Calculated properties

initially bare TiN(100) after substitution of 5.6 N per nm², each by 3 Cl (0.71 nm² surface cell) was studied in r2SCAN+rVV10 (remark: a rebuilt layer, which a real surface needn't reach; from a provisional projection), where its initial-state average ICOHP of the back bonds to N left unbroken, for surface Ti that gains 1 added Cl neighbours equals -3.21 eV and its ⟨ICOHP⟩ of intact Ti–N backbonds, after modification, surface Ti with 1 added Cl equals -3.37 eV. H-adsorbed AlN(10$\bar{1}$0) (θ = 19.4 H/nm², initially adsorbate-free surface) (0.93 nm² surface cell) was studied in r2SCAN+rVV10 (remark: a rebuilt layer, which a real surface needn't reach; from a provisional projection), where its initial-state average ICOHP of the back bonds to N left unbroken, for surface Al that gains 1 added H neighbours equals -6.41 eV and its ⟨ICOHP⟩ of intact Al–N backbonds, after modification, surface Al with 1 added H equals -5.21 eV. initially bare cubic TaN(100), after replacing 7.8 N per nm² by 3 F each (0.77 nm² cell) was studied in r2SCAN+rVV10 (remark: a rebuilt layer, which a real surface needn't reach; from a provisional projection; r2SCAN+rVV10's magnetism here may be an artefact; the slab may be too thin; the starting surface has a lower form), where its initial-state average ICOHP of the back bonds to N left unbroken, for surface Ta that gains 1 added F neighbours equals -3.85 eV and its ⟨ICOHP⟩ of intact Ta–N backbonds, after modification, surface Ta with 1 added F equals -4.02 eV. initially clean GaN(10$\bar{1}$0) with 6.1 adsorbed HF molecules per nm² (0.99 nm² surface cell) was studied in r2SCAN+rVV10 (remark: from a provisional projection), where its initial-state average ICOHP of the back bonds to N left unbroken, for surface Ga that gains 1 added F neighbours equals -6.69 eV and its ⟨ICOHP⟩ of intact Ga–N backbonds, after modification, surface Ga with 1 added F equals -5.58 eV. a β-Si$_{3}$N$_{4}$(10$\bar{1}$0) slab, initially unpassivated, carrying adsorbed chlorine at an areal density of 4.5 atoms/nm² (1.32 nm² surface cell) was studied in r2SCAN+rVV10 (remark: a rebuilt layer, which a real surface needn't reach; from a provisional projection), where its initial-state average ICOHP of the back bonds to N left unbroken, for surface Si that gains 1 added Cl neighbours equals -9.27 eV and its ⟨ICOHP⟩ of intact Si–N backbonds, after modification, surface Si with 1 added Cl equals -7.92 eV.